CsAg2Br3 [Cmcm] by r2SCAN+rVV10 -> density 4.97 g/cm³, energy above competing phases 17 meV/atom, cohesive energy 2.89 eV/atom
Rb₃MoOCl₄ [No. 123] by r2SCAN+rVV10 -> net magnetic moment 0.08 μB/atom
CsCuCl₂ [No. 140] by HSE06 with spin-orbit coupling -> excess of the least direct gap over the band gap by HSE06 with spin-orbit coupling 0.34 eV, narrowing of HSE06's band gap by spin-orbit coupling 0.01 eV
LiAu₃S₂ [No. 49] by r2SCAN+rVV10 -> volume 20.9 Å³/atom
LiH2PO4 [Fdd2] by HSE -> calculated least direct gap 7.94 eV
Nb₂Ir₂BeGa₂ [No. 115] by GGA-PBE -> net magnetic moment 0.00 μB/atom
K₂MgCr₂O₈·2H₂O [No. 2] by r2SCAN+rVV10 -> density 2.71 g/cm³, energy above competing phases -23 meV/atom, cohesive energy 4.48 eV/atom; vs observed: density = 2.59 g/cm³ (triclinic)
KLiSiF₆ [No. 149] by r²SCAN -> formation energy -3.39 eV/atom
Sr2MgIrO6 [I4/m] by r2SCAN+rVV10 -> formation energy -2.38 eV/atom
NaLi₄Ba [No. 186] by r²SCAN -> net magnetic moment 0.00 μB/atom
CaMg₂Al₂ [No. 139] by r²SCAN -> volume 23.8 Å³/atom
K₂GdO₃ [No. 10] by r²SCAN -> density 4.52 g/cm³, energy above competing phases 41 meV/atom, cohesive energy 4.67 eV/atom
AgMoO₂F₄ [No. 2], double counting: following, kelvin: 600 by PBEsol+DMFT at 600 K, paramagnetic -> paramagnet's gap by DMFT 2.2 eV, paramagnet's largest lasting local moment along one axis by DMFT 0.8 μB, largest instantaneous local moment along one axis by DMFT 0.92 μB
AsI3 [P21/c] by r2SCAN+D4 -> net magnetic moment 0.00 μB/atom
MgAu₂Al [No. 225] by GGA-PBE -> calculated band gap 0.00 eV
Na₂CuGaP₂ [No. 72] by r2SCAN+rVV10 -> formation energy -0.44 eV/atom